Computed values

Within r2SCAN, Rh3Co2Fe3 [R-3m] is found to have a total magnetic moment per atom of 2.07 μB per atom.
Au3SeF [P-1] was studied in r2SCAN+rVV10, where its total magnetic moment per atom equals 0.00 μB per atom.
Within r2SCAN, Mn2HfMg [Cm] (remark: the magnetic order is undecided) is found to have a total magnetic moment per atom of 0.01 μB per atom.
Within r2SCAN, ScNbO3 [P1] is found to have a total magnetic moment per atom of 0.00 μB per atom.
GaSc2LiH2 [P63/mmc] was studied in PBEsol, where its total magnetic moment per atom equals 0.00 μB per atom.
Within HSE06, Al7In5O18 [Cm] is found to have a total magnetic moment per atom of 0.00 μB per atom.
Ti2Fe2La3CaP2N6 [P4mm] was studied in r2SCAN, where its total magnetic moment per atom equals 0.03 μB per atom.
strontium selenogallate [I422] was studied in r2SCAN+rVV10, where its total magnetic moment per atom equals 0.00 μB per atom.
Sc4CoPd3Sb4 [P-43m] was studied in r2SCAN (remark: the magnetic order is undecided), where its total magnetic moment per atom equals 0.03 μB per atom.
Within r2SCAN+U, manganese orthogermanate [I-4] is found to have a total magnetic moment per atom of 0.00 μB per atom.
AlY2LaO6 [Cmc21] was studied in r2SCAN, where its total magnetic moment per atom equals 0.00 μB per atom.
Within r2SCAN+rVV10, ordered InTe0.5S2.5 [P1] is found to have a total magnetic moment per atom of 0.00 μB per atom.
Within r2SCAN+rVV10, C13H2 [P-1] is found to have a total magnetic moment per atom of 0.00 μB per atom.
Sn3O5 [Pbca] was studied in r2SCAN+rVV10, where its total magnetic moment per atom equals 0.00 μB per atom.
Within r2SCAN+rVV10, AlTiAs2 [P63/mmc] is found to have a total magnetic moment per atom of 0.00 μB per atom.
Cu2SrBa3Se4 [P1] was studied in r2SCAN, where its total magnetic moment per atom equals 0.00 μB per atom.
Within r2SCAN+rVV10, SnMg2S4 [I-42d] is found to have a total magnetic moment per atom of 0.00 μB per atom.
Within r2SCAN, GaBa3Na3As4 [P63mc] is found to have a total magnetic moment per atom of 0.00 μB per atom.
Cu2Co3H3 [I4/mmm] was studied in r2SCAN, where its total magnetic moment per atom equals 0.00 μB per atom.
Au2CuGeP2 [P-1] was studied in r2SCAN+rVV10, where its total magnetic moment per atom equals 0.00 μB per atom.
Within r2SCAN+rVV10, Mn2VTe5 [C2/m] is found to have a total magnetic moment per atom of 1.14 μB per atom.
Zr2Sr3O7 [I4/mmm] was studied in r2SCAN, where its total magnetic moment per atom equals 0.00 μB per atom.
Within r2SCAN+U+rVV10, ZrIn2Co2TeO10 [P21] is found to have a total magnetic moment per atom of 0.00 μB per atom.
Au7Fe2Nb [C2/m] was studied in r2SCAN, where its total magnetic moment per atom equals 0.00 μB per atom.
Fe3VS4 [P63mc] was studied in r2SCAN+rVV10, where its total magnetic moment per atom equals 0.00 μB per atom.
Pd2Fe [Cmmm] was studied in r2SCAN, where its total magnetic moment per atom equals 1.30 μB per atom.
Within r2SCAN, AlNbZr [I41md] is found to have a total magnetic moment per atom of 0.00 μB per atom.
AcPtBi [P63/mmc] was studied in r2SCAN, where its total magnetic moment per atom equals 0.00 μB per atom.
CuPdVP2 [P21/m] was studied in r2SCAN+rVV10, where its total magnetic moment per atom equals 0.00 μB per atom.
Within HSE06, CoLaSr2O5 [Pna21] is found to have a total magnetic moment per atom of 0.00 μB per atom.
Within r2SCAN, Mo7B2 [P4/mbm] is found to have a total magnetic moment per atom of 0.00 μB per atom.
Within HSE06, VThO3N [C2/m] is found to have a total magnetic moment per atom of 0.00 μB per atom.